First-principles data

When WNbO4 (space group I41md, tetragonal) (in the unit cell of WVO4) is calculated with GGA-PBEsol, the electronic density of states near the Fermi level (within about 0.4 eV) is 0.292 states/eV per atom.
When NaAgMnTe2 (space group Cm, monoclinic) (at a pressure of 0.5 GPa) is calculated with GGA-PBEsol, the calculated electronic band gap is 0.56 eV.
When TaFeB (space group Cmcm) (at 8 GPa) is calculated with HSE12s, the calculated electronic band gap is 0.00 eV.
When Ir3Co4Ni (space group P4mm) (on the lattice of Ir3Co4Pt) is calculated with GGA-PBEsol, the calculated electronic band gap is 0.00 eV.